Computed values

W2SeTe3 [P3m1], -0.8% biaxial strain in the (0001) plane | rev-vdW-DF2 | volume 24.0 Å³/atom